Simulation summary

Task: estimate the DFT (PBEsol) result for monoclinic Cr3WB4 [Pc] ((001) in-plane biaxial strain of +2.4%).
Answer: cell volume per atom 9.0 Å^3/atom

Q: What does r²SCAN+rVV10 give for trigonal VSn2PtSe8 [P-3m1]?
A: The cell length a is 3.736 angstrom, the length of lattice vector c is 23.56 angstrom, the ρ is 6.502 g/cm^3 and the average nearest-neighbor distance is 2.616 angstrom.